formula & symmetry & method & remark & highest Γ-point phonon frequency [cm⁻¹] \\
\hline
BaSr3SnGe3 & Pmm2 & PET-MAD-S 1.6 (machine-learned potential) & without LO-TO splitting & 188 \\
CdZn3S3Se & R3m & DFT-PBEsol & without LO-TO splitting & 336 \\